Calculated properties

Formula  Symmetry  System  Method  Result
BaAl2Ti2O8  P-3  (10-11) surface plane, 8.2 Å thick film  HSE  theoretical band gap 5.71 eV
CdHg4Se3Te2  C2  -  r²SCAN  theoretical gap between filled and empty levels 0.000 eV